First-principles data

Co-Pt-Ni compound CoPtNi$_{3}$ in I4mm by EAM (force field) → second-order elastic constant C$_{44}$ 98.50 GPa, ν$_{VRH}$ 0.347, longitudinal sound velocity v$_{l}$ (polycrystalline) 4.649 km/s, polycrystalline shear wave velocity 2.248 km/s, θ$_{D}$ from elastic constants 332.7 K
Mn-Pb compound MnPb$_{2}$ in I4/mcm by MACE-MPA-0 (machine-learned potential) (remark: not the ground state) → second-order elastic constant C$_{44}$ 14.87 GPa, highest Gamma-point phonon wavenumber of the calculated cell 110.9 cm-1, ν$_{VRH}$ 0.341, longitudinal sound velocity v$_{l}$ (polycrystalline) 2.485 km/s, polycrystalline shear wave velocity 1.222 km/s, θ$_{D}$ from elastic constants 140.6 K
Zn2Au4LaMg in R-3m by PET-MAD-S 1.6 (machine-learned potential) → second-order elastic constant C$_{44}$ 24.54 GPa, ν$_{VRH}$ 0.373, longitudinal sound velocity v$_{l}$ (polycrystalline) 3.140 km/s, polycrystalline shear wave velocity 1.415 km/s, θ$_{D}$ from elastic constants 176.5 K
Au-Ag-Zn compound AuAg$_{4}$Zn$_{4}$ in I4/mmm by SevenNet-0 (machine-learned potential) → second-order elastic constant C$_{44}$ 6.68 GPa, ν$_{VRH}$ 0.458, longitudinal sound velocity v$_{l}$ (polycrystalline) 3.166 km/s, polycrystalline shear wave velocity 0.882 km/s, θ$_{D}$ from elastic constants 117.6 K